[LDA (VWN)] Mg3ZnO4 [No. 221], uniaxially strained by -4.5% along [111]: theoretical minimum vertical band gap = 3.350 eV
[r2SCAN+rVV10] KLi2VO4 [I-42m] (remark: doubtful): harmonic mean of the directional hole effective masses = 2.824 m_e